1. bare Pt(111), I atom (bonded to 3 Pt of the surface; one of 2 alike) of reacted SiH2I2 (split into SiH (on Pt), H (on Pt) and 2 × I (on Pt)), coverage 0.94 per nm²: PBEsol ΔSCF on r2SCAN+rVV10 geometries (remark: not checked against measurements; other products may be lower) I 3d5/2 binding energy shift relative to I bonded to Si in gas-phase SiH₂I₂ (work function of the adsorbate-free surface added) -1.18 eV